Within DFT-PBEsol, tetragonal RuRhPt2 intermetallic (P4/mmm) is found to have an energy of formation of 0.04 eV/atom. hexagonal Nb5C2N3 (P-6m2) was studied in DFT-PBEsol, where its energy of formation equals -0.92 eV/atom. Within DFT-HSE06, Cd3PClI2 (Pm) is found to have an energy of formation of -0.68 eV/atom. orthorhombic NbMoCo2 intermetallic (Cmmm) was studied in DFT-r2SCAN, where its energy of formation equals 0.12 eV/atom. tetragonal calcium yttrium antimonide (CaYSb) (P4/nmm) was studied in PET-OMat-S (machine-learned potential), where its energy of formation equals -0.80 eV/atom. Within DFT-HSE06, rhombohedral Ga3AlP3As (R3m) (remark: doubtful: it includes the strain energy of another functional's geometry) is found to have an energy of formation of -0.54 eV/atom. Within DFT-HSE06, tetragonal magnesium germanium arsenide (I-42d) is found to have an energy of formation of -0.35 eV/atom. Within PET-OMat-S (machine-learned potential), monoclinic SrPdIn intermetallic (C2/m) is found to have an energy of formation of -0.62 eV/atom. Within SevenNet-l3i5 (machine-learned potential), trigonal zirconium titanium bismuth phosphide (Zr3TiBi2P2) (P3m1) is found to have an energy of formation of -0.97 eV/atom. Within r2SCAN-L, orthorhombic tantalum silicide (TaSi) (Pnma) is found to have an energy of formation of -0.32 eV/atom. Within DFT-HSE06, tetragonal LaMn2Ga2 intermetallic (I4/mmm) (remark: not the ground state) is found to have an energy of formation of -0.44 eV/atom. Within rVV10, Rh2PdZn3 (P4/mmm) (remark: doubtful: it includes the strain energy of another functional's geometry) is found to have an energy of formation of -0.41 eV/atom. LuOF (P21/c) was studied in r2SCAN+D4, where its energy of formation equals -4.20 eV/atom. triclinic Na2InSbI5Br (P1) was studied in DFT-r2SCAN, where its energy of formation equals -1.01 eV/atom. Within DFT-r2SCAN, Sr2Mg4BiSb3 (Amm2) is found to have an energy of formation of -0.77 eV/atom. Within PET-OMat-S (machine-learned potential), ZrAuGa (F-43m) is found to have an energy of formation of -0.57 eV/atom.